DFT results

With vdW-DF2, we obtain for Ga3AlSeTe2S3 in Cm (remark: doubtful: it includes the strain energy of another functional's geometry) an enthalpy of mixing ΔH_mix from the Cm end members Ga3AlSeTe5 and Ga3AlSeS5 of 46.25 meV/atom.